DFT results

When (111)-oriented polar orthorhombic Hf0.5Zr0.5O2 (space group Pca2_1) between short-circuited (0001)-oriented ruthenium electrodes (6 cation planes thick, ordered alloy, hcp Ru strained to fit the film, abrupt single-domain model, polarization counted from cubic fluorite, with Zr in place of all the outermost cations at its top interface) is calculated with r2SCAN+rVV10 (remark: not checked against measurements; such voltages were far off in lab checks, mostly with the wrong sign), the built-in bias from the top-minus-bottom electron barrier difference at zero electric displacement is 0.03 V.

When (001)-oriented polar orthorhombic Hf0.5Zr0.5O2 (space group Pca2_1) between short-circuited (110)-oriented tungsten electrodes (8 cation planes thick, ordered alloy, bcc W strained to fit the film, abrupt single-domain model, polarization counted from cubic fluorite, with Sc in place of all the outermost cations and 1/2 O removed for each outermost cation at its top interface) is calculated with PBEsol on r2SCAN+rVV10 geometries (remark: not checked against measurements; such voltages were far off in lab checks, mostly with the wrong sign), the built-in bias from the top-minus-bottom electron barrier difference at zero electric displacement is -0.10 V.

When the short-circuited TiN(111)/Pca2_1-ZrO2(001)/TiN(111) heterostructure with each electrode terminated by its Ti plane (8 cation planes thick, rock-salt TiN strained to fit the film, abrupt single-domain model, polarization counted from cubic fluorite, with 1/2 F added for each outermost cation at its top interface) is calculated with LDA on r2SCAN+rVV10 geometries (remark: not checked against measurements; a band edge is near the Fermi level in r2SCAN+rVV10, so carriers may spill into the film; electrons in the film probably pin an interface's barrier; such voltages were far off in lab checks, mostly with the wrong sign), the built-in bias from the top-minus-bottom electron barrier difference at zero electric displacement is 0.18 V.